DFT results

With LAK on r²SCAN geometries, we obtain for an O atom (neighbours Ga at 1.85 Å (which has 4 O), Ga at 1.87 Å (4 O), In at 2.21 Å (5 O); 2.94 Å from the defect) at an O vacancy (charge 0; the missing O was bonded to 2 In and 1 Ga; nearest metals Ga at 1.8 Å, In at 1.8 Å, In at 2.7 Å, Ga at 2.9 Å and Zn at 3.3 Å) in a-InGaZnO4 at a low density of 5.53 g/cm³ (remark: such values missed their lab check; a learned potential made the glass) a quadrupole coupling C_Q of ¹⁷O of 4.31 MHz and a field-gradient asymmetry η of 0.74.